Computed values

3C-SiC [F-43m], Mo on Si's site, 3C polytype, charge 0, spin 1, about Td symmetry, nucleus: C with 4 Si at 1.89 Å, 3.62 Å from the atom with the most spin, mean of 12 alike; HSE06 hybrid DFT; smallest-magnitude principal value of the ¹³C hyperfine tensor -0.55 MHz; ¹³C hyperfine tensor eigenvalue with the second-largest absolute value 0.57 MHz; ¹³C hyperfine principal value Azz (largest in magnitude) -0.59 MHz; core polarisation term of the ¹³C isotropic HFCC 0.02 MHz
amorphous oxide with a metal composition of In:Ga:Zn = 2:1:2, O atom (neighbours Ga at 1.91 Å (which has 3 O), Ga at 1.98 Å (5 O), Zn at 2.03 Å (4 O), In at 2.29 Å (6 O); 2.97 Å from the defect) at an O vacancy (charge 0; the missing O was bonded to 1 In, 1 Ga and 1 Zn; nearest metals Ga at 1.6 Å, In at 1.6 Å, Zn at 2.0 Å, In at 3.3 Å and Zn at 3.4 Å), 1 eV broadening, energy scale calibrated to ZnO's measured peak; LAK with a full core hole on r2SCAN geometries (remark: not checked against measurements; a learned potential made the glass); O K-edge XANES peak height (absolute cross section, peak 1 of 4) 0.89 Mb; O K-edge XAS peak cross-section (peak 2 of 4) 0.64 Mb; σ_abs at the 3rd of 4 O K-edge peaks 0.82 Mb; σ_abs at the 4th of 4 O K-edge maxima 0.83 Mb
α-AlF3 (11-20), top Al atom (originally bonded to 5 F) carrying 3 Br (the surface has 3 F fewer), 1.39 nm² cell; r2SCAN+rVV10 (remark: a state may be metastable); atomic charge of Al from Bader analysis 2.54 e; total Bader charge of the ligands -2.28 e; Al atom outward displacement 0.03 Å; shortest bond length between the Al atom and the surface 1.79 Å; Nb(Al–surface), remaining 3
reaction MoCp2Cl2* → MoCp2Cl* + Cl* on Mo(110) precovered with 11.4 H per nm², 1.75 nm² cell; rev-vdW-DF2; molybdenum-chlorine distance in the activated complex (bond being broken) 3.06 Å; rigid-slab imaginary frequency at the first-order saddle point, given as a positive number 34 1/cm; q_ads(TS), net Bader charge -0.55 e; ΔZPE‡ (forward) -0.02 eV
amorphous In-Zn-O with In:Zn = 1:5, Zn atom (bonded to 3 O and 1 H; to 4 O without the defect; 1.78 Å from the defect) at an O vacancy holding one H (charge +1; as H on metal; the missing O was bonded to 4 Zn; nearest metals Zn at 1.9 Å, Zn at 2.0 Å, Zn at 2.0 Å, Zn at 2.6 Å and In at 3.0 Å); r2SCAN meta-GGA (remark: not checked against measurements; a learned potential made the glass; without the cell's charged background, about 0.2 eV higher per unit of positive charge; with the core hole its sign may differ); initial-state zinc 1s core-electron binding energy minus its mean value in the film without defects 0.77 eV; Zn 1s binding energy shift in the initial-state approximation, relative to the same atom without the defect 0.72 eV
WSe2 (tungsten diselenide), Se primary knock-on atom (PKA), 2H polytype, bonded to 3 W, 150-atom cell at 0 K, at r2SCAN+rVV10's lattice, kicked along [-1 0.04 0.96 0.42], 4° from pointing at a bonded neighbour, on a line that passes 0.2 Å from the W atom 2.5 Å ahead, one trajectory after a recoil of 35.7 eV; r2SCAN molecular dynamics; PE at 694.97 fs, referenced to the perfect lattice 19.40 eV; PE at 1040.55 fs, referenced to the perfect lattice 17.43 eV
aqueous cleavage of the Si-Si bond of Si(OH)2-Si on an edge of a ten-atom cage cut from silicon and capped with H, as on a (100) face (a cluster model of silicon) by acid hydrolysis with H3O⁺, 3 further explicit waters, etchant at 1 mol/L, direct path with no adduct; LC-ωPBE-D3(BJ)/SMD//B3LYP-D4 (remark: this method missed its lab check; probably too high, as the hydronium must stay beside the bond); ΔG‡ at 25 °C (maximum rise in G from the reactants or any prior minimum) 135.7 kJ mol⁻¹; log10 of the Eyring rate constant per bond (s⁻¹) at 25 °C and 1 M etchant -11.0
amorphous Ga-Zn-O with Ga:Zn = 2:1, Zn atom (with a share of the trapped electrons; neighbours O at 2.05, 2.05 and 2.09 Å; nearest metal Ga at 2.54 Å; 2.11 Å from the defect) at an O vacancy holding one H (charge -1; as H on metal; the missing O was bonded to 2 Ga and 2 Zn; nearest metals Ga at 1.8 Å, Zn at 2.1 Å, Zn at 2.1 Å, Ga at 2.4 Å and Ga at 3.3 Å); r2SCAN meta-GGA (remark: not checked against measurements; a learned potential made the glass; metals trap two of the electrons; includes a lasting rearrangement of the glass; without the cell's charged background, about 0.2 eV higher per unit of positive charge; with the core hole its sign may differ); initial-state zinc 1s core-electron binding energy minus its mean value in the film without defects 0.68 eV; Zn 1s binding energy shift in the initial-state approximation, relative to the same atom without the defect 1.11 eV
amorphous Ga2O3, O atom (bonded to 3 Ga; 3.88 Å from the defect) at an O vacancy holding two H (charge +2; as one H on metal and a hydroxyl; the missing O was bonded to 3 Ga; nearest metals Ga at 1.7 Å, Ga at 2.1 Å, Ga at 2.9 Å, Ga at 3.3 Å and Ga at 3.4 Å); r2SCAN meta-GGA (remark: not checked against measurements; a learned potential made the glass; without the cell's charged background, about 0.2 eV higher per unit of positive charge; with the core hole its sign may differ); initial-state oxygen 1s core-electron binding energy minus its mean value in the film without defects 0.20 eV; O 1s binding energy shift in the initial-state approximation, relative to the same atom without the defect 0.35 eV
amorphous oxide with a metal composition of In:Ga:Zn = 2:1:3, O atom (bonded to 2 In and 2 Zn; 3.50 Å from the defect) at an O vacancy holding one H (charge -1; as H on metal; the missing O was bonded to 3 In; nearest metals In at 2.1 Å, In at 2.6 Å, In at 2.6 Å, Ga at 2.6 Å and Ga at 3.1 Å); LAK on r2SCAN geometries (remark: such values missed their lab check; a learned potential made the glass; the structure isn't a minimum in HSE06; it may ionize in a larger cell; metals trap two of the electrons, and in HSE06 such forms are almost never as stable as charge +1); ¹⁷O quadrupolar coupling constant C_Q 1.53 MHz
three-coordinated Si defect (2 × Si, 1 × O neighbors) near the interface of Si(001) with HfSiO4, 0.7 Å into the Si from interface 1, the upper (001) face of Si against HfSiO4, total charge 0, reaction: among the atoms of Si• + HCl, a step that breaks O-Hf and O-H and forms Si-H and Si-Cl; RPBE (remark: one path at one site in one model; not checked against measurements); final-state energy, EFS, with the bare neutral dangling bond and HCl in the gas phase as the energy zero 0.63 eV
amorphous In-Ga-O with In:Ga = 1:5, O atom (neighbours Ga at 1.98 Å (which has 5 O), Ga at 1.99 Å (5 O), In at 2.08 Å (4 O)), defect-free, quenched sample 7, 1 eV broadening, energy scale calibrated to ZnO's measured peak; LAK with a full core hole on r2SCAN geometries (remark: such values missed their lab check; a learned potential made the glass); onset energy of the oxygen K-edge NEXAFS spectrum at the 0.25 Mb level 530.79 eV; O K-edge XAS intensity-weighted average energy (IWAE, 528–548 eV) 538.71 eV; E_peak (O K-edge XAS, peak 1 of 4) 531.0 eV; hν at the 2nd of 4 O K-edge absorption maxima 534.4 eV; O K-edge absorption peak energy (3rd of 4 peaks) 538.3 eV; photon energy of the 4th of 4 absorption maxima at the oxygen K edge 540.8 eV
amorphous In-Zn-O with In:Zn = 1:3, O atom (bonded to 3 Zn; to 4 Zn without the defect; 3.19 Å from the defect) at an O vacancy holding two H (charge 0; as two H on metals; the missing O was bonded to 4 Zn; nearest metals Zn at 1.7 Å, Zn at 2.0 Å, Zn at 2.5 Å, Zn at 3.1 Å and Zn at 3.4 Å); HSE06 on r2SCAN geometries (remark: such values missed their lab check; a learned potential made the glass; includes a lasting rearrangement of the glass); ¹⁷O quadrupolar coupling constant C_Q 5.16 MHz
amorphous Ga-Zn-O with Ga:Zn = 1:2, Zn atom (bonded to 4 O; to 5 O without the defect; 3.87 Å from the defect) at interstitial H (charge -1; as a hydroxyl; nearest metals Zn at 2.3 Å, Zn at 2.4 Å, Zn at 2.6 Å, Zn at 2.7 Å and Ga at 3.0 Å); r2SCAN meta-GGA (remark: not checked against measurements; a learned potential made the glass; metals trap two of the electrons, and in HSE06 such forms are almost never as stable as charge +1; includes a lasting rearrangement of the glass; without the cell's charged background, about 0.2 eV higher per unit of positive charge; with the core hole its sign may differ); initial-state zinc 1s core-electron binding energy minus its mean value in the film without defects 0.33 eV; Zn 1s binding energy shift in the initial-state approximation, relative to the same atom without the defect 0.29 eV
a-Al2O3 (7.2 OH/nm²), band of the O-H stretch of hydrogen-bonded OH bonded to two Al (the higher in wavenumber of 2 such; one mode per cell), 1.1 nm² cell; r2SCAN+rVV10 (remark: one small patch, and a learned potential made the glass); average length of the bonds undergoing the stretching vibration 0.976 Å; k∥ (Cartesian, interatomic, along the bond) 42.9 eV/Å²; hydrogen-bonded H···O separation 1.87 Å
GeH2(GeH3)-GeH3 as a germanium cluster model, Ge-Ge bond oxidized by CH3CO3H(aq) with HF(aq), 3 further explicit waters, etchant at 1 mol/L, its parts already together, one-step oxidation; ωB97M-V/SMD//B3LYP-D4 (remark: this method missed its lab check); electronic energy of the entrance-channel complex relative to the separated-reactant asymptote -27.7 kJ mol⁻¹
AlSb [F-43m], Ti on Al's site, charge -1, 2 unpaired electrons, no free-carrier scattering, 1e20 defects/cm³; PBEsol (partly with r2SCAN force constants) + T-matrix and Boltzmann transport (remark: the same calculation in r2SCAN missed its lab check on dopants that give free carriers; the defect's scattering is probably a little low; leaves out scattering by the defect's spin or reorientation); loss of lattice thermal conductivity (LTC) at 300 K 47 %; additional thermal resistivity at 300 K 21 m K/kW
amorphous Si2N2O slab with 1.7 NH2/nm², 3.4 OH/nm² and 3.4 NH/nm² on its surface, C atom (bonded to H, O and C, and to N of the surface) of intact adsorbed butanal, coverage 0.85 per nm²; HSE06 ΔSCF on r2SCAN+rVV10 geometries (remark: not checked against measurements; one small patch, and a learned potential made the glass; the surface is metastable, as it has a lower form); core-level C 1s binding-energy shift (relative to C bonded to H, O and C in gaseous butanal) -1.22 eV
α-quartz silica [P3221, No. 154], complex formed by C incorporated on the Si sublattice and the Cu interstitial (C_Si–Cu_i), charge 0, C1 symmetry; HSE06 at r2SCAN's lattice; interatomic distance d_C–O from the defect C, averaged over 2 adjacent O atoms 1.279 Å
interstitial oxygen close to the interface of SiO2 with the (11-20) face of 4H-SiC, 0.0 Å into the amorphous SiO2 from interface 1, bonded to 3 Si at charge +2, bonded to 2 Si at charge -2; r2SCAN meta-GGA (remark: one site in one model; the defect moves or rebonds away from this site; the same calculation in HSE06 missed its lab check); disproportionation energy U_eff for 2 D^q → D^(q+1) + D^(q−1), q = -1 -1.22 eV
amorphous oxide with a metal composition of In:Ga:Zn = 3:1:2, In atom (with a share of the trapped electrons; neighbours O at 2.28, 2.30, 2.30 and 2.45 Å; nearest metal Zn at 3.21 Å; 1.8 Å from the defect) at an O vacancy with one H 2.1 Å away (charge -1; as H on metal; the missing O was bonded to 3 In; the metals nearest to the vacant site are In at 1.8 Å, In at 2.1 Å, In at 2.5 Å, In at 3.7 Å and In at 3.7 Å); r2SCAN ΔSCF (remark: not checked against measurements; a learned potential made the glass; the structure isn't a minimum in HSE06; it may ionize in a larger cell; metals trap two of the electrons, and in HSE06 such forms are almost never as stable as charge +1; without the cell's charged background, about 0.2 eV higher per unit of positive charge); In 3d binding energy relative to the average for indium in the defect-free film -0.79 eV
cubic HfN (hafnium nitride) [Fm-3m, No. 225], Ga incorporated on the N sublattice (Ga_N), rich limits set by the pure elements or spontaneous vacancies, ignoring other compounds; PBEsol on r2SCAN geometries (remark: not checked against measurements); solution energy of Ga under Hf-rich conditions, relative to bulk Ga 3.50 eV; solution energy of Ga under N-rich conditions, relative to bulk Ga 5.40 eV
zinc-blende ZnS [F-43m], interstitial As, in the lowest form on its migration path; DFT (PBEsol) (remark: a rival form or path lies close; not checked against measurements); algebraically smallest eigenvalue of Pij, the elastic dipole tensor, in the -1 charge state with EF at the valence-band edge (positive if the crystal expands) 11.6 eV; P2 (principal elastic dipole components ordered P1 ≤ P2 ≤ P3, positive = expansive), q = -1, EF = E_VBM 13.5 eV; highest elastic dipole principal value for the defect with charge -1, Fermi level at the top of the valence band (expansion positive) 16.7 eV
bare, unpassivated (110) In0.5Ga0.5As, S atom (bonded to 2 H, and to Ga of the surface) of intact adsorbed H2S, coverage 0.69 per nm²; HSE06 ΔSCF on r2SCAN+rVV10 geometries (remark: its lab check passed, but had no case like this; the alloy is an ordered stand-in); S 2p3/2 BE (vs. E_vac of the adsorbate-free surface, one-point calibration to experiment) 168.45 eV
reaction Si3H8* → SiH3SiH2* + SiH3* on Si-terminated IrSi(011) (axes b < a < c) precovered with 4.4 PF3 per nm², 1.57 nm² cell; harmonic transition-state theory on optB88-vdW//rev-vdW-DF2 (remark: the same calculation in rev-vdW-DF2 missed its lab check on clean surfaces' barriers; the surface itself rearranges; a bond is so stretched that an adsorbate may be little more than its pieces; an adsorbed state may be short-lived; further bonds break past the saddle); log10 of the reverse rate constant in s⁻¹ at 300 °C, per site at unit coverages -5.4
clean Ir(111), ordered monolayer of the thiol C11H24OS (R-SH → RS* + ½ H2, R = 11-hydroxyundecyl), 3.93 molecules per nm², 1 per cell; rev-vdW-DF2 (remark: this kind of calculation missed its lab check; such tilts were far too large); inclination of the molecular tails to the surface normal 46 degrees
anatase TiO2 (I41/amd) with Si on 3.12% of the Ti sites (9.1×10²⁰ cm⁻³), periodic array of neutral dopants, at the undoped r2SCAN lattice, no spin-orbit coupling; LAK on r2SCAN geometries (remark: not checked against measurements); scattering potential of the dopant for conduction electrons (product of cell volume and r.m.s. matrix element, wave vector change 0.66 Å⁻¹, 0.12 eV from the band edge) 37 eV Å³
germanium vacancy close to the interface between SiO2 and Si0.75Ge0.25(110) strained to the Si lattice constant, 4.6 Å into the Si0.75Ge0.25 from interface 2, at a site bonded to 4 Si, Fermi level at the VBM of Si0.75Ge0.25, against Ge; HSE06 hybrid DFT (remark: one site in one model; the defect moves or rebonds away from this site; not checked against measurements); E_f (q = +1) 3.18 eV
amorphous In-Ga-Zn oxide (In:Ga:Zn = 3:2:1), O atom (bonded to 2 In and 2 Zn; 2.66 Å from the defect) at an O vacancy holding two H (charge 0; as two H on metals; the missing O was bonded to 2 In, 1 Ga and 1 Zn; nearest metals Zn at 1.7 Å, Ga at 2.0 Å, In at 2.8 Å, In at 2.8 Å and In at 3.2 Å); HSE06 on r2SCAN geometries (remark: such values missed their lab check; a learned potential made the glass; includes a lasting rearrangement of the glass); ¹⁷O quadrupolar coupling constant C_Q -2.39 MHz
Si–Si hydrolysis of SiH(SiH3)F-SiH3 (silicon cluster model, aqueous, NH3-assisted), 3 further explicit waters, etchant at 1 mol/L, associative path; ωB97M-V/SMD//B3LYP-D4 (remark: this method missed its lab check); electronic energy of the entrance-channel complex relative to the separated-reactant asymptote -40.2 kJ mol⁻¹; electronic energy of the first saddle point (Si–O bond making with H transfer) relative to the separated-reactant asymptote -28.0 kJ mol⁻¹; ΔE_elec of the intermediate (adduct) vs. separated reactants -48.8 kJ mol⁻¹; relative electronic energy of TS2 (Si-Si breaking and H transfer) vs. separated reactants -10.3 kJ mol⁻¹; electronic energy of the post-reactive complex measured from the reactants at infinite separation -138.7 kJ mol⁻¹
amorphous oxide with a metal composition of In:Ga:Zn = 1:1:2, Zn atom (neighbours O at 1.95, 2.00 and 2.00 Å; H at 1.68 Å; nearest metal In at 3.03 Å; 1.68 Å from the defect) at an O vacancy holding two H (charge 0; as two H on metals; the missing O was bonded to 2 In and 2 Zn; nearest metals Zn at 1.8 Å, In at 2.2 Å, In at 2.4 Å, Zn at 2.6 Å and Ga at 3.3 Å); r2SCAN meta-GGA (remark: not checked against measurements; a learned potential made the glass; with the core hole its sign may differ); initial-state zinc 1s core-electron binding energy minus its mean value in the film without defects 0.66 eV; Zn 1s binding energy shift in the initial-state approximation, relative to the same atom without the defect 0.53 eV
GaN (gallium nitride), complex formed by Ca incorporated on the Ga sublattice and S incorporated on the N sublattice (Ca_Ga–S_N), charge +1, spin 1/2, about Cs symmetry, nucleus: Ga with 4 N at 1.90 to 2.02 Å, 2.02 Å from the atom with the most spin; PBEsol on HSE06 geometries; CQ(⁶⁹Ga) 24.4 MHz; spin density integrated over the atom's Voronoi cell -0.001 electrons